DFT results

formula  space group  case  theory  remark  result
Mn2Ca3N4  C2/m, no. 12  no spin  WC  -  DOS near EF (about ±0.4 eV) 0.520 states/eV per atom
NiFeCaSi2  F222, no. 22  -  r2SCAN+rVV10  -  DOS near EF (about ±0.4 eV) 0.497 states/eV per atom; energy relative to the ordered I-4m2 structure -0.885 meV/atom
Os4CaSb12  Im-3, no. 204  on the lattice of CaFe4Sb12  PBEsol  -  DOS near EF (about ±0.4 eV) 0.627 states/eV per atom
Ni3CoTaZr  R3m, no. 160  -  PBEsol  -  DOS near EF (about ±0.4 eV) 1.141 states/eV per atom
PtMo2VTe8  P2/m, no. 10  -  r2SCAN+rVV10  -  DOS near EF (about ±0.4 eV) 0.501 states/eV per atom; spin polarization near the Fermi level 16.25 %; largest on-site spin moment 1.875 μB
Au2SnH8  P-1, no. 2  +1.6% uniaxial strain along [100], other dimensions held  r2SCAN-L  doubtful: the average over energy may be far from the value at the Fermi level itself, and can even change the other way  DOS near EF (about ±0.4 eV) 0.036 states/eV per atom
Hf3Ti2Se7Te3  P3m1  -  rev-vdW-DF2  -  DOS near EF (about ±0.4 eV) 0.351 states/eV per atom
MoWNb2O8  Cmmm, no. 65  -  r2SCAN+D3(BJ)  -  DOS near EF (about ±0.4 eV) 0.284 states/eV per atom; spin polarization near the Fermi level -35.49 %; largest on-site spin moment 1.442 μB
W4GaTe4Se4  F-43m  -  LDA  -  DOS near EF (about ±0.4 eV) 0.609 states/eV per atom
V2S5  P21/m, no. 11  +0.5% uniaxial strain along [010]  r2SCAN+D3(BJ)  -  DOS near EF (about ±0.4 eV) 0.179 states/eV per atom
V3Pt5  Cmmm  -  r2SCAN  -  DOS near EF (about ±0.4 eV) 1.006 states/eV per atom
Sn2Mo3Cr3  R-3, no. 148  on the lattice of V3Mo3Sn2  r2SCAN  -  DOS near EF (about ±0.4 eV) 0.811 states/eV per atom
Sn3ZrS5Te3  P3m1, no. 156  at 0.5 GPa  rev-vdW-DF2  -  DOS near EF (about ±0.4 eV) 0.331 states/eV per atom
PdCo7Ge4  P-3m1  -  HISS  -  DOS near EF (about ±0.4 eV) 0.428 states/eV per atom
VHf3S4Te4  P3m1  -  LDA  -  DOS near EF (about ±0.4 eV) 0.432 states/eV per atom; spin polarization near the Fermi level 19.08 %; largest on-site spin moment 0.906 μB
InAlCu10  P-62m, no. 189  +1% biaxial strain in the (0001) plane  rMS-RPBEl  -  DOS near EF (about ±0.4 eV) 0.283 states/eV per atom